Computed values

DFT (r2SCAN) predicts that ordered Zr0.5Ti0.5N (space group Cmmm, No. 65) has a density of states within about 0.4 eV of the Fermi level of 0.383 states/eV per atom.
DFT-PBEsol predicts that a neutral C vacancy in Hf5C2N3 (space group C2/m) (30-atom cell) has a density of states within about 0.4 eV of the Fermi level of 0.256 states/eV per atom.